First-principles data

## nitrogen vacancy near the Al2SiO5/GaN(0001) interface, d = 4.1 Å from interface 1 into GaN, (0001) Ga-face of GaN abutting Al2SiO5, NN: 4 Ga
HSE06 results
remark: one site in one model; this method missed its lab check
vertical charge transition level above the GaN VBM (charge 0 → -1): 3.79 eV
E(q = -1, geometry of q = 0) − E(q = -1, relaxed geometry): 0.73 eV
vertical charge transition level above the GaN VBM (charge -1 → 0): 2.27 eV
E(q = 0, geometry of q = -1) − E(q = 0, relaxed geometry): 0.79 eV
mass-weighted structural difference between the equilibrium geometries in charge states 0 and -1: 3.2 amu^½ Å

## N on O's site near the interface of Al2O3 on GaN(0001), 1.1 Å into the amorphous Al2O3 from interface 1, the Ga face, (0001), of GaN against Al2O3, at a site bonded to 2 Al + 1 Ga
HSE06 results
remark: one site in one model; this method missed its lab check
vertical charge transition level above the GaN VBM (charge 0 → -1): 2.67 eV
E(q = -1, geometry of q = 0) − E(q = -1, relaxed geometry): 1.04 eV
vertical charge transition level above the GaN VBM (charge -1 → 0): 0.62 eV
E(q = 0, geometry of q = -1) − E(q = 0, relaxed geometry): 1.01 eV
mass-weighted structural difference between the equilibrium geometries in charge states 0 and -1: 2.5 amu^½ Å